First-principles data

With optB88-vdW//rev-vdW-DF2, we obtain for the reaction CH3CH(CH3)OH* → CH3C(CH3)OH* + H* on Ru(0001) precovered with 2.0 CH2CHCHCH2 per nm² (1.02 nm² cell) (remark: the same calculation in rev-vdW-DF2 missed its lab check on clean surfaces' barriers) a transition-state energy relative to the adsorbed reactant of 1.02 eV and an E_TS(covered) − E_TS(clean), both relative to the gas phase of 0.24 eV.
With r²SCAN+rVV10//rev-vdW-DF2, we obtain for the reaction AlH(acac)* → Al(acac)* + H* on Al/Ru-terminated RuAl(110) (acac: acetylacetonate) (remark: the same calculation in rev-vdW-DF2 missed its lab check; the slab's lower magnetic state isn't used; the top lies below the separated reactants or products) a transition-state energy relative to the adsorbed reactant of 0.13 eV.
Calculations on the reaction SiHBr3* → SiBr3* + H* on Mo/Si-terminated tetragonal MoSi2(110) with RPBE//rev-vdW-DF2 (remark: it probably has a faster way to split; the saddle is mainly another motion than the bond's breaking) yield a transition-state energy relative to the adsorbed reactant of 0.08 eV and a transition-state energy relative to the gas-phase reactant of -0.84 eV.
With r²SCAN+rVV10//rev-vdW-DF2, we obtain for the reaction HCO* → CH* + O* on Hf/N-terminated HfN(100) (remark: the same calculation in rev-vdW-DF2 missed its lab check) a transition-state energy relative to the adsorbed reactant of 1.31 eV.
Calculations on the H-transfer step from adsorbed CH3C(O)2CHC(CH)O to the Ir(100) surface, CH3C(O)2CHC(CH)O* → CH3C(O)2CHC(C)O* + H* with r²SCAN+rVV10//rev-vdW-DF2 (remark: the same calculation in rev-vdW-DF2 missed its lab check) yield a transition-state energy relative to the adsorbed reactant of 0.86 eV.
With RPBE//rev-vdW-DF2, we obtain for the reaction Cu(acac)2* → Cu(CH3C(O)CHC(CH2)O)(acac)* + H* on Al-terminated θ-CuAl2(001) precovered with 2.7 C2H5 per nm² (1.83 nm² cell, acac: acetylacetonate) (remark: the surface itself rearranges; it may split as it lands) a transition-state energy relative to the adsorbed reactant of 0.89 eV.
Calculations on the reaction SiH4* → SiH3* + H* on Si-terminated C54-TiSi2(111) precovered with 15.4 F per nm² (1.36 nm² cell) with optB88-vdW//rev-vdW-DF2 (remark: the same calculation in rev-vdW-DF2 missed its lab check on clean surfaces' barriers; the surface itself rearranges; the layer rearranges into a lower form than its reference; the layer has a lower arrangement that the search missed; counts from the reactant's rearranged layer; may include a further rebuilding of the surface; the barrier may be too low, as DFT didn't follow the whole path) yield a transition-state energy relative to the adsorbed reactant of 1.44 eV.
With RPBE//rev-vdW-DF2, we obtain for the elementary step SiH2OCH3(ad) → CH3O(ad) + SiH2(ad) on HfSi(210) terminated by Si atoms (axis order b < c < a) a transition-state energy relative to the adsorbed reactant of 0.46 eV.
With rev-vdW-DF2, we obtain for Co(CO)2(NO)(a) → Co(CO)2(a) + NO(a) on the cobalt (0001) surface (remark: this method missed its lab check; a ligand is bound by another atom than usual) a transition-state energy relative to the adsorbed reactant of 0.06 eV.
Calculations on the reaction CH3C(CH2)CH2* → CH3C(CH)CH2* + H* on Al/Cu-terminated η2-CuAl(001) (axes b < c < a) with RPBE//rev-vdW-DF2 yield a transition-state energy relative to the adsorbed reactant of 1.36 eV.
With optB88-vdW//rev-vdW-DF2, we obtain for the elementary step SiH3N(CH3)2* → SiH2N(CH3)2* + H* on RuSi(110) (CsCl structure, Ru/Si termination) precovered with 14.4 Si nm⁻² (0.97 nm² cell) (remark: the same calculation in rev-vdW-DF2 missed its lab check on clean surfaces' barriers; the surface itself rearranges) a transition-state energy relative to the adsorbed reactant of 0.87 eV and a transition-state energy relative to the gas-phase reactant of 0.13 eV.
With RPBE//rev-vdW-DF2, we obtain for the O-transfer step from adsorbed HCOOH to the Pt(111) surface, HCOOH* → CHOH* + O* a transition-state energy relative to the adsorbed reactant of 1.78 eV and a transition-state energy relative to the gas-phase reactant of 1.82 eV.
With optB88-vdW//rev-vdW-DF2, we obtain for loss of one H atom from adsorbed CH3N(CH3)CH2CH2NCH3 to the surface, forming CH3N(CH3)CH2CHNCH3* and H*, on Al-terminated Ni2Al3(10-11) (remark: the same calculation in rev-vdW-DF2 missed its lab check) a transition-state energy relative to the adsorbed reactant of 1.37 eV.
Calculations on the reaction CoCp(CO)2* → Co(CO)2* + (Cp)* on Si-terminated CoSi2(111) precovered with 6.1 Co per nm² (1.49 nm² cell) with r²SCAN+rVV10//rev-vdW-DF2 (remark: the same calculation in rev-vdW-DF2 missed its lab check on clean surfaces' barriers; may include the slab's own magnetism; an adsorbed state may be short-lived; it may split as it lands; DFT didn't follow the whole path) yield a transition-state energy relative to the adsorbed reactant of 0.34 eV.
With RPBE//rev-vdW-DF2, we obtain for the reaction MoH2Cp2* → MoHCp2* + H* on Mo(110) precovered with 4.6 H per nm² (1.75 nm² cell) (remark: an adsorbate's ring lies on the surface, and has nearly left its metal) a transition-state energy relative to the adsorbed reactant of 0.15 eV.
With rev-vdW-DF2, we obtain for the elementary step *SiCl2CH2CHCH2 → *SiClCH2CHCH2 + *Cl on the Ni/Si-terminated (010) facet of NiSi in the cell setting with b < a < c (remark: this method missed its lab check) a transition-state energy relative to the adsorbed reactant of 0.28 eV.
With optB88-vdW//rev-vdW-DF2, we obtain for the reaction Rh(MeCp)(chd)* → Rh(MeCp)* + chd* on Rh(211) precovered with 7.9 NH per nm² (1.78 nm² cell, chd: 1,3-cyclohexadiene) (remark: the same calculation in rev-vdW-DF2 missed its lab check on clean surfaces' barriers; DFT didn't follow the whole path) a transition-state energy relative to the adsorbed reactant of 1.59 eV and a transition-state energy relative to the gas-phase reactant of 0.37 eV.
With RPBE//rev-vdW-DF2, we obtain for SiCH3* scission to CH3* + Si* over Ni-terminated δ-phase Ni2Si (100) (lattice axes b < a < c) carrying 2.9 preadsorbed PF3 per nm² (1.05 nm² cell) a transition-state energy relative to the adsorbed reactant of 1.25 eV, an E_TS − E(separately adsorbed products) of 0.67 eV and an E_TS(covered) − E_TS(clean), both relative to the gas phase of 0.52 eV.
Calculations on the Ta(CH3)3Cl2* → Ta(CH2)(CH3)2Cl2* + H* elementary reaction on Al-terminated Al3Ta ((110) facet) with an H precoverage of 17.2 per nm² (1.4 nm² cell) with rev-vdW-DF2 (remark: this method missed its lab check on clean surfaces' barriers; the surface itself rearranges; the layer rearranges into a higher form than its reference, and a lower one may exist; the search may have missed a lower arrangement of the layer; may include a further rebuilding of the surface; a lower path may have been missed) yield a transition-state energy relative to the adsorbed reactant of 1.42 eV and a transition-state energy relative to the gas-phase reactant of 0.74 eV.
With optB88-vdW//rev-vdW-DF2, we obtain for the elementary step Mo(NH2)I4* → MoI4* + NH2* on the Mo/N termination of β-Mo2N(001) (remark: the same calculation in rev-vdW-DF2 missed its lab check; close to its periodic image, so may depend on the cell's size; only an estimate, as no saddle converged; a reactant or product has no intact minimum; further bonds break past the saddle) a transition-state energy relative to the adsorbed reactant of 0.73 eV.
Calculations on the reaction SiH3N(CH3)2* → SiH2N(CH3)2* + H* on Si-terminated tetragonal WSi2(112) precovered with 4.0 N(CH3)2 per nm² (1.24 nm² cell) with optB88-vdW//rev-vdW-DF2 (remark: the same calculation in rev-vdW-DF2 missed its lab check on clean surfaces' barriers) yield a transition-state energy relative to the adsorbed reactant of 1.36 eV and a transition-state energy relative to the gas-phase reactant of 0.83 eV.
With RPBE//rev-vdW-DF2, we obtain for loss of one I atom from adsorbed SiCl2I2 to the surface, forming SiCl2I* and I*, on Si-terminated Mo5Si3(110) (remark: DFT didn't follow the whole path; the reactant is unbound in this method, so this means little) a transition-state energy relative to the adsorbed reactant of 0.19 eV.
With r²SCAN+rVV10//rev-vdW-DF2, we obtain for loss of one H atom from adsorbed CH3CH(CH2)NC(CH3)NC(CH3)CH3 to the surface, forming CH3C(CH3)NC(CH3)NCH(CH2)CH2* and H*, on Al-terminated NiAl(100) (remark: the same calculation in rev-vdW-DF2 missed its lab check) a transition-state energy relative to the adsorbed reactant of 1.18 eV.
With optB88-vdW//rev-vdW-DF2, we obtain for the transfer of one hydrogen atom from SiH3CH3* to the surface, leaving SiH2CH3*, on CoSi(100) (Co/Si-terminated, 6.8 preadsorbed CH3/nm²) (1.17 nm² cell) (remark: the same calculation in rev-vdW-DF2 missed its lab check on clean surfaces' barriers; the layer rearranges into a higher form than its reference, and a lower one may exist) a transition-state energy relative to the adsorbed reactant of 0.22 eV, an E_TS − E(separately adsorbed products) of 0.36 eV and an E_TS(covered) − E_TS(clean), both relative to the gas phase of 0.65 eV.
Calculations on the reaction COH* → OH* + C* on Si-terminated ZrSi2(021) (axes c < a < b) with rev-vdW-DF2 (remark: this method missed its lab check) yield a transition-state energy relative to the adsorbed reactant of 0.33 eV.
Calculations on H loss from SiH3Cl* to give SiH2Cl* and H* on the Si-terminated (110) facet of Mo3Si already carrying 8.9 Si adatoms per nm² (1.35 nm² cell) with RPBE//rev-vdW-DF2 (remark: the reactant is unbound in this method, so this means little) yield a transition-state energy relative to the adsorbed reactant of 0.42 eV.
With RPBE//rev-vdW-DF2, we obtain for the reaction CH2C* → CHC* + H* on Al-terminated D023-ZrAl3(110) a transition-state energy relative to the adsorbed reactant of 1.26 eV.
Calculations on the dissociation of adsorbed SiH2Cl to adsorbed SiH2 and Cl on Sc/Si-terminated ScSi(010) (unit cell with c < a < b) with optB88-vdW//rev-vdW-DF2 (remark: the same calculation in rev-vdW-DF2 missed its lab check) yield a transition-state energy relative to the adsorbed reactant of 0.00 eV.